Calculated properties

When a La-for-Ca substitution (La$_\text{Ca}$) in CaTi$_2$O$_5$ [Pbam, no. 55] (growth conditions giving the lowest defect formation energy) is calculated with r²SCAN with HSE06 band edges (remark: further charges may be stable; Its formation energy is below zero at every Fermi level, so either the crystal takes up this defect in bulk, or a competing phase that would limit it isn't listed), the formation energy with Fermi level at valence band top (charge +1) is -4.08 eV and the formation energy with Fermi level at valence band top (charge 0) is -0.39 eV.